Simulation summary

Within r2SCAN meta-GGA, TaNb2C3 in No. 194 is found to have a volumetric mass density of 9.79 g/cm³, an atomization energy per atom of 7.87 eV/atom and a density of states at the Fermi level of 0.34 per eV per atom.
ThCr2Si2-type BaRu2As2 was studied in r2SCAN meta-GGA, where its volumetric mass density equals 7.57 g/cm³, its atomization energy per atom equals 4.89 eV/atom and its density of states at the Fermi level equals 0.34 per eV per atom.
La2NbReN6 in R3 was studied in r2SCAN meta-GGA, where its volumetric mass density equals 8.09 g/cm³ and its atomization energy per atom equals 6.22 eV/atom.
Within r2SCAN meta-GGA, osmium pentachloride in No. 12 is found to have a volumetric mass density of 3.78 g/cm³, an E_hull (compound itself excluded from the hull) of -62 meV atom⁻¹ and an atomization energy per atom of 3.05 eV/atom.
Within r2SCAN meta-GGA, Rb3TlF6 in No. 139 is found to have a volumetric mass density of 4.22 g/cm³, an E_hull (compound itself excluded from the hull) of 103 meV atom⁻¹ and an atomization energy per atom of 3.51 eV/atom.
Li2NdTe2 in No. 164 was studied in r2SCAN meta-GGA, where its volumetric mass density equals 5.17 g/cm³, its E_hull (compound itself excluded from the hull) equals 53 meV atom⁻¹ and its density of states at the Fermi level equals 0.37 per eV per atom.
LiMoSe2 in P-1 was studied in r2SCAN meta-GGA, where its volumetric mass density equals 6.11 g/cm³ and its atomization energy per atom equals 3.97 eV/atom.
MgHfRh2 in Fm-3m was studied in DFT (PBE), where its volumetric mass density equals 10.46 g/cm³, its atomization energy per atom equals 5.68 eV/atom and its density of states at the Fermi level equals 0.26 per eV per atom.
Experimentally, Sr2IrH5 (fluorite-type metal lattice, Fm-3m) has a density of 5.46 g/cm³. Sr2IrH5 in No. 107 was studied in DFT (PBE), where its volumetric mass density equals 5.48 g/cm³ and its atomization energy per atom equals 3.33 eV/atom.
ZrTi3Ni12 in Pnnm was studied in r2SCAN meta-GGA, where its volumetric mass density equals 8.30 g/cm³, its atomization energy per atom equals 5.17 eV/atom and its density of states at the Fermi level equals 0.166 per eV per atom.
LiCaCoF6 in No. 163 (no spin) was studied in r2SCAN meta-GGA, where its volumetric mass density equals 3.67 g/cm³ and its atomization energy per atom equals 4.54 eV/atom.
Within DFT (PBE), Pt5Sn2 in No. 123 is found to have a volumetric mass density of 15.96 g/cm³, an atomization energy per atom of 5.21 eV/atom and a density of states at the Fermi level of 0.20 per eV per atom.
Within r2SCAN+rVV10, TlInO2Cl2 in No. 13 is found to have a volumetric mass density of 5.82 g/cm³, an E_hull (compound itself excluded from the hull) of 31 meV atom⁻¹ and an atomization energy per atom of 3.52 eV/atom.
Within DFT (PBE), KNa5O3 in No. 11 is found to have a volumetric mass density of 2.34 g/cm³ and an atomization energy per atom of 2.88 eV/atom.
Within r2SCAN+U, Mn2CrO4 in No. 227 is found to have a volumetric mass density of 4.80 g/cm³ and an E_hull (compound itself excluded from the hull) of 217 meV atom⁻¹.
Within DFT (PBE), Ho3Ru7B2 in R-3m is found to have a volumetric mass density of 10.92 g/cm³, an E_hull (compound itself excluded from the hull) of 54 meV atom⁻¹ and a density of states at the Fermi level of 0.96 per eV per atom.